isobutene adsorbed on α-cristobalite SiO2(101) with 4.9 single silanols per nm², coverage 0.61 per nm², intact | RPBE-D3//r2SCAN+rVV10 (remark: the same calculation in r2SCAN+rVV10 missed its lab check) | E_slab+ads − E_slab − E_ads,free -0.51 eV